Q: What does MVS give for monoclinic Cu2CdSiS3Te (Cm)?
A: The electron effective mass m* is 0.26 m0.